{"compound": "Br₂ClInMg", "space_group": "P4/mmm, No. 123", "method": "BEEF-vdW", "V/N [A^3/atom]": 29.3}